Simulation summary

| formula | functional | shortest distance across [Å] | interface dipole [eV] |
|---|---|---|---|
| Fm-3m Ir2P(100) on P63/mmc WS2(0001) | r2SCAN+rVV10 | 2.25 | 0.93 |
| I4/mmm In(110) on Pn-3m Ag2O(100) | r2SCAN+rVV10 | 2.10 | -0.19 |